DFT results

optB88-vdW//rev-vdW-DF2 gives Al(CH3)2Cl adsorbed on the Rh-precovered (15.8 nm⁻²), Al/Rh-terminated (110) surface of RhAl (1.01 nm² cell) (remark: the same calculation in rev-vdW-DF2 missed its lab check on clean surfaces; an adsorbed state may be short-lived; it may split as it lands) a chemisorption or physisorption energy (negative if bound) of -2.37 eV and a ΔE_ads relative to the clean surface (positive = weaker adsorption) of -0.80 eV. DFT-HSE06 gives a vacancy of O next to a vacancy of Y in cubic Y2O3 in Ia-3 (charge -2, spin 1/2, on the Y site with 6 O at a mean 2.28 Å, about C1 symmetry, nucleus: O with 4 Y at 2.22 to 2.34 Å, 4.29 Å from the atom with the most spin) a ¹⁷O HFC principal value A_ii (lowest in magnitude) of -8.18 MHz, an intermediate-magnitude principal value of the ¹⁷O hyperfine tensor of -8.57 MHz, a ¹⁷O principal hyperfine coupling constant (largest in magnitude) of -15.8 MHz and a core-polarisation term of the isotropic ¹⁷O HFCC of 1.68 MHz. transition-state theory on r2SCAN+rVV10 predicts that a lone Co adatom at a square-microfaceted A step on Re(0001) (remark: this method missed its lab check on barriers; functionals disagree on its spin) has a k_hop,down per path (T = 25 °C) of 29000 s⁻¹, a k_hop,down per path (T = 100 °C) of 1.3e+06 s⁻¹, a k_hop,down per path (T = 250 °C) of 9.3e+07 s⁻¹ and a k_hop,down per path (T = 400 °C) of 1e+09 s⁻¹. RPBE at r2SCAN's lattice gives Ca on Al's site next to interstitial H in wurtzite AlN in P63mc (charge +1, C1 symmetry, local vibrational mode: the 2nd highest of 3, a bend or wag of H across its bond to N) a mode frequency (harmonic) of 1024 cm⁻¹. r2SCAN ΔSCF on r2SCAN+rVV10 geometries gives a Cl atom (in Cl5Si2; bonded to Si, and to Hf of the surface) of the adsorbed product of the step O-H* + Si2Cl6 → O-Si(SiCl3)Cl2* + HCl (SiCl3 = trichlorosilyl) on (001)-oriented monoclinic HfO2 after surface hydroxylation (7.6 × 10¹⁴ OH/cm² in bridging sites) (coverage 0.95 per nm²) (remark: its lab check passed, but had no case like this; the product may have lower forms) a Cl 2p3/2 core ionization energy (relative to the vacuum level of the surface with no adsorbate, calibrated using one experimental peak) of 204.66 eV. DFT (LDA) predicts that Pca2₁ HfO2 with Sc on 12.5% and Mo on 6.25% of the cation sites (stress-free, one quasi-random Hf26Sc4Mo2O64 cell, uniform polarization reversal with the polar and spacer layers swapping roles) (remark: not checked against measurements; another path to the same state is lower) has a ferroelectric switching energy barrier of 100.8 meV per formula unit. PBE0-D3(BJ)//ωB97X-D3(BJ) predicts that the insertion reaction CrO2Cl2 + SiF2 → CrO2(SiClF2)Cl in the gas phase (remark: the same calculation in ωB97M-V missed its lab check on activation energies) has an enthalpy barrier at 298 K with respect to the free reactants on the singlet potential energy surface of 3.7 kJ/mol. r2SCAN+rVV10//rev-vdW-DF2 predicts that Al(CH3CH(CH2)CH3)2(EtCp) adsorbed on Al-terminated NiAl(100) (remark: the same calculation in rev-vdW-DF2 missed its lab check on binding energies; a bond is so stretched that an adsorbate may be little more than its pieces; an adsorbate's ring lies on the surface, and has nearly left its metal; some starts fell apart, so it may be short-lived) has a harmonic Gibbs free energy of adsorption at 10 Pa and 200 °C of -1.41 eV, a harmonic Gibbs free energy of adsorption at 10 Pa and 300 °C of -1.06 eV and a harmonic Gibbs free energy of adsorption at 10 Pa and 400 °C of -0.71 eV. HSE06 on r2SCAN geometries gives GaSb (F-43m) with Si on 6.25% of the Ga sites (1.1×10²¹ cm⁻³) (periodic array of neutral dopants, at the undoped r2SCAN+rVV10 lattice, no spin-orbit coupling) (remark: not checked against measurements) a scattering potential of the dopant for conduction electrons (product of cell volume and r.m.s. matrix element, wave vector change 1.03 Å⁻¹, 0.17 eV from the band edge) of 58 eV Å³. transition-state theory on ωB97M-V//r2SCAN+rVV10 gives the reaction Co(CO)3(NO) → Co(CO)2(NO)* + CO (neutral ligand's displacement) on hydroxylated alpha-Al2O3 (0001) surface with 15.3 bridging OH groups per square nanometre (1.37 nm² cell) (remark: not checked against measurements; its electronic state is in doubt) a log10 of the rate in s⁻¹ per unoccupied site for gas-phase reactant at 1 Torr crossing the barrier at 100 °C of -8.1, a log10 of the rate in s⁻¹ per unoccupied site for gas-phase reactant at 1 Torr crossing the barrier at 200 °C of -6.0, a log10 of the rate in s⁻¹ per unoccupied site for gas-phase reactant at 1 Torr crossing the barrier at 300 °C of -4.6, a log10 of the rate in s⁻¹ per unoccupied site for gas-phase reactant at 1 Torr crossing the barrier at 400 °C of -3.6, a lg(k/s⁻¹), adsorbed state → TS, at 100 °C of -2.3 and a lg(k/s⁻¹), adsorbed state → TS, at 200 °C of 1.0. ωB97X-D3(BJ) predicts that the gas-phase ligand-exchange reaction GaH2(C2H5) + BH3 → GaH3 + BH2CH2CH3 has a newly formed Ga–H bond distance in product 1 of 1.57 Å, a Ga–H Mayer bond order in the first product (new bond) of 0.96, a Hirshfeld partial charge on the Ga atom of the first product of 0.40 e, a length of the newly formed B–C bond in the second product of 1.56 Å, a Mayer bond order of the new B-C bond in the second product of 1.10 and a Hirshfeld (stockholder) charge on the second product's B atom of 0.17 e. DFT-r2SCAN gives a Zn atom (with a share of the trapped electrons; neighbours O at 1.99, 2.06 and 2.17 Å; nearest metal Zn at 2.43 Å; 1.6 Å from the defect) at an O vacancy with one H 2.4 Å away (charge -1; as H on metal; the missing O was bonded to 1 In and 2 Zn; the metals nearest to the vacant site are Zn at 1.5 Å, Zn at 1.6 Å, In at 2.4 Å, Zn at 2.8 Å and Zn at 2.9 Å) in amorphous In-Ga-Zn oxide (In:Ga:Zn = 5:1:6) (remark: not checked against measurements; a learned potential made the glass; it may ionize in a larger cell; metals trap two of the electrons, and in HSE06 such forms are almost never as stable as charge +1; without the cell's charged background, about 0.2 eV higher per unit of positive charge; with the core hole its sign may differ) an initial-state ΔBE(Zn 1s) vs. the Zn mean in the defect-free film of 0.49 eV and a Zn 1s binding energy shift in the initial-state approximation, relative to the same atom without the defect of 0.72 eV. harmonic transition-state theory on optB88-vdW//rev-vdW-DF2 gives the CH3CH2CH3* → CH3CH2CH2* + H* step on the (101) face of Al/Cu-terminated θ-CuAl2 (remark: the same calculation in rev-vdW-DF2 missed its lab check on barriers) a base-10 logarithm of the forward reaction rate constant in s⁻¹ at 200 °C of -4.3, a base-10 logarithm of the forward reaction rate constant in s⁻¹ at 300 °C of -1.5, a base-10 logarithm of the forward reaction rate constant in s⁻¹ at 400 °C of 0.4, a log10 k_b (s⁻¹ per site, unit coverages) at 300 °C of 0.3 and a log10 of the reaction probability per gas-surface collision at 300 °C of -13.7. LAK on r2SCAN geometries predicts that an O atom (bonded to 1 In, 1 Ga and 1 Zn; 3.89 Å from the defect) at interstitial H (charge +1; as a hydroxyl; nearest metals Zn at 2.3 Å, Ga at 2.6 Å, In at 2.6 Å, In at 2.7 Å and Ga at 2.9 Å) in amorphous In-Ga-Zn oxide (In:Ga:Zn = 2:3:1) (remark: such values missed their lab check; a learned potential made the glass) has a ¹⁷O C_Q of 4.38 MHz. DFT-r2SCAN gives an O atom (bonded to 2 In and 2 Ga; 2.89 Å from the defect) at an O vacancy (charge +2; the missing O was bonded to 1 In and 3 Ga; nearest metals Ga at 1.8 Å, Ga at 2.3 Å, In at 2.8 Å, Ga at 3.2 Å and Ga at 3.5 Å) in a-InGaO (In:Ga = 1:2) (remark: such values missed their lab check; a learned potential made the glass) a ¹⁷O C_Q of 3.19 MHz and an asymmetry parameter of the nuclear quadrupole interaction of 0.11. r2SCAN ΔSCF on r2SCAN+rVV10 geometries predicts that an Al atom (in AlCl2; bonded to 2 Cl, and to Cl of the surface) of reacted AlMeCl2 (split into AlCl3 (with Cl from the slab, with no bond to the surface) and CH3 (on Si)) on Si(100)-(2×1) with two Cl atoms per dimer, one at each end (coverage 0.85 per nm²) (remark: not checked against measurements; other products may be lower) has a core-level Al 2p3/2 binding-energy shift (relative to Al bonded to C and 2 Cl in gaseous AlMeCl2) of -0.45 eV, an initial-state part of the Al 2p3/2 shift (relative to Al bonded to C and 2 Cl in gaseous AlMeCl2) of 0.96 eV and a final-state (screening) part of the Al 2p3/2 shift (relative to Al bonded to C and 2 Cl in gaseous AlMeCl2) of -1.41 eV.